We ran r2SCAN+rVV10 on Ba2HfSeS3 (Immm, orthorhombic) and found that its electron effective mass along [100] is 0.17 m0 and its electron effective mass along b is 0.19 m0.
We ran r2SCAN+rVV10 on K4Ru2OCl10 (I4/mmm, tetragonal) and found that its in-plane (ab) electron effective mass is 31 m0 and its conduction-band effective mass along c is 10 m0.
We ran r2SCAN+U on Mn2CrSbO6 (P21/c) and found that its electron effective mass along b is 1.2 m0, its m_e* at 28° from the ab-plane normal is 1.3 m0 and its electron effective mass at 28° from the a axis is 1.8 m0.
We ran r2SCAN+U+rVV10 on Ba2MnCl6 (P2_1/c, monoclinic) and found that its electron effective mass along b is 1.6 m0, its electron effective mass at 5° from the a axis is 3.0 m0 and its m_e* at 5° from the ab-plane normal is 5.9 m0.
When CsPrS2 (R-3m, rhombohedral) is calculated with r2SCAN+rVV10, the in-plane (ab) electron effective mass is 0.47 m0 and the conduction-band effective mass along c is 0.62 m0.
When CsZnMnCl5 (C2/c, monoclinic) is calculated with r2SCAN+U+rVV10, the m_e* at 10° from the ab-plane normal is 0.48 m0, the electron effective mass along b is 0.51 m0 and the electron effective mass at 10° from the a axis is 0.64 m0.
When In2PoS4 (I4/m, tetragonal) is calculated with r2SCAN+rVV10, the in-plane (ab) electron effective mass is 0.37 m0 and the conduction-band effective mass along c is 0.31 m0.
We ran r2SCAN on CsTm2Cu3Se5 (Cmcm, orthorhombic) and found that its electron effective mass along [100] is 0.24 m0, its electron effective mass along b is 1.5 m0 and its conduction-band effective mass along c is 1.7 m0.
When BaAu2F12 (P-4m2, tetragonal) is calculated with r2SCAN+rVV10, the in-plane (ab) electron effective mass is 2.5 m0 and the conduction-band effective mass along c is 0.94 m0.
We ran r2SCAN+rVV10 on Sr2CaAsN (Imma, orthorhombic) and found that its electron effective mass along [100] is 0.18 m0, its conduction-band effective mass along c is 0.23 m0 and its electron effective mass along b is 0.56 m0.
We ran r2SCAN on Sc(SeO3)(OH) (P-1, triclinic) and found that its conduction-band effective mass at 13° from [110] is 2.7 m0, its m_e* at 18° from c is 3.3 m0 and its conduction-band effective mass at 22° from [1−10] is 5.2 m0.
When RbTl(BF4)2 (R-3m, rhombohedral) is calculated with r2SCAN, the in-plane (ab) electron effective mass is 0.86 m0 and the conduction-band effective mass along c is 1.1 m0.
We ran r2SCAN+rVV10 on Cs4ZrO4 (P21/c) and found that its electron effective mass along b is 0.45 m0, its conduction-band effective mass at 3° from [101] is 0.48 m0 and its conduction-band effective mass at 3° from [10−1] is 0.56 m0.
When CsLiRuF6 (P312, trigonal) is calculated with r2SCAN, the conduction-band effective mass along c is 42 m0.
When GdI4 (C2/m, monoclinic) is calculated with r2SCAN+rVV10, the electron effective mass at 8° from the a axis is 0.53 m0 and the m_e* at 8° from the ab-plane normal is 3.8 m0.
We ran r2SCAN+U on SrMg30TiO32 (P4/mmm, tetragonal) and found that its in-plane (ab) electron effective mass is 0.37 m0 and its conduction-band effective mass along c is 0.36 m0.